DFT results

According to r2SCAN, Li4Mg2ZnNb2S9 (C2/m) has a largest local moment of 0.57 μB, a magnetisation μ0M of 0.00 T and a magnetic energy difference ΔE = E_other − EFM (lowest-energy other order) of -12.8 meV per magnetic atom.
According to r2SCAN, AlOsO4 (I4_1md) has a largest local moment of 1.20 μB, a magnetisation μ0M of 0.00 T and a magnetic energy difference ΔE = E_other − EFM (lowest-energy other order) of -162 meV per magnetic atom.
According to r2SCAN, Ga5TiO4 (P-3m1) (remark: the magnetic order is undecided) has a largest local moment of 0.47 μB, a magnetisation μ0M of 0.00 T, a magnitude of the spin polarisation P at the Fermi energy of 0.00 % and a magnetic energy difference ΔE = E_other − EFM (lowest-energy other order) of 0.0 meV per magnetic atom.
At the r2SCAN level, copper zirconate (P2_1/c) shows a largest local moment of 0.59 μB, a magnetisation μ0M of 0.00 T and a magnetic energy difference ΔE = E_other − EFM (lowest-energy other order) of -84 meV per magnetic atom.
According to r2SCAN, NiFe2CrO6 (R3) has a largest local moment of 3.74 μB, a magnetisation μ0M of 0.00 T, a magnitude of the spin polarisation P at the Fermi energy of 100 % and a magnetic energy difference ΔE = E_other − EFM (lowest-energy other order) of -174 meV per magnetic atom.
According to r2SCAN, Fe5OsAl2 (P-4m2) has a largest local moment of 2.75 μB, a magnetisation μ0M of 1.49 T, a magnitude of the spin polarisation P at the Fermi energy of 35 % and a magnetic energy difference ΔE = E_other − EFM (lowest-energy other order) of 41 meV per magnetic atom.
According to HSEsol, Cu2ZnMn(AsO4)2 (C2/m) has a largest local moment of 4.21 μB, a magnetisation μ0M of 0.00 T and a magnetic energy difference ΔE = E_other − EFM (lowest-energy other order) of -2 meV per magnetic atom.
According to r2SCAN, Hf3Co4Al (P4/mmm) has a largest local moment of 1.19 μB, a magnetisation μ0M of 0.30 T, a magnitude of the spin polarisation P at the Fermi energy of 89 % and a magnetic energy difference ΔE = E_other − EFM (lowest-energy other order) of 64 meV per magnetic atom.
At the r2SCAN level, Sc6Si (P21) (remark: the magnetic order is undecided) shows a largest local moment of 0.47 μB, a magnetisation μ0M of 0.18 T, a magnitude of the spin polarisation P at the Fermi energy of 4 % and a magnetic energy difference ΔE = E_other − EFM (lowest-energy other order) of 0.0 meV per magnetic atom.
According to r2SCAN, MnFe2CoPt4 (P4/mmm) has a largest local moment of 3.96 μB, a magnetisation μ0M of 0.58 T, a magnitude of the spin polarisation P at the Fermi energy of 55 % and a magnetic energy difference ΔE = E_other − EFM (lowest-energy other order) of -63 meV per magnetic atom.
At the r2SCAN+U level, CoCrZrO5 (P21/c) shows a largest local moment of 2.51 μB, a magnetisation μ0M of 0.00 T and a magnetic energy difference ΔE = E_other − EFM (lowest-energy other order) of -7 meV per magnetic atom.
According to r2SCAN, Ca2LuY2Co5C5 (P-4m2) has a largest local moment of 1.52 μB, a magnetisation μ0M of 0.00 T, a magnitude of the spin polarisation P at the Fermi energy of 0.00 % and a magnetic energy difference ΔE = E_other − EFM (lowest-energy other order) of -62 meV per magnetic atom.
According to r2SCAN+rVV10, MnRh3Sb4 (Pm) has a largest local moment of 4.07 μB, a magnetisation μ0M of 0.00 T, a magnitude of the spin polarisation P at the Fermi energy of 0.00 % and a magnetic energy difference ΔE = E_other − EFM (lowest-energy other order) of -53.8 meV per magnetic atom.
At the r2SCAN level, CrIrSi2 (P2_1) shows a largest local moment of 1.09 μB, a magnetisation μ0M of 0.23 T, a magnitude of the spin polarisation P at the Fermi energy of 75 % and a magnetic energy difference ΔE = E_other − EFM (lowest-energy other order) of 10 meV per magnetic atom.
According to r2SCAN+rVV10, Pd3V2O10 (P4_2/mnm) (remark: the magnetic order is undecided) has a largest local moment of 0.62 μB, a magnetisation μ0M of 0.00 T, a magnitude of the spin polarisation P at the Fermi energy of 0.00 % and a magnetic energy difference ΔE = E_other − EFM (lowest-energy other order) of -3 meV per magnetic atom.
According to r2SCAN, Ba4CaGe (Cm) (remark: the magnetic order is undecided) has a largest local moment of 0.19 μB, a magnetisation μ0M of 0.02 T, a magnitude of the spin polarisation P at the Fermi energy of 48 % and a magnetic energy difference ΔE = E_other − EFM (lowest-energy other order) of -3 meV per magnetic atom.